DFT results

Crystal & Space group & System & Functional & Density of states within about 0.4 eV of the Fermi level [states/eV per atom] \\
\hline
intermetallic Ni$_3$Pt$_9$Al$_4$ & #38 & same cell size and shape as Pd$_3$Pt$_9$Al$_4$ & r²SCAN & 0.708 \\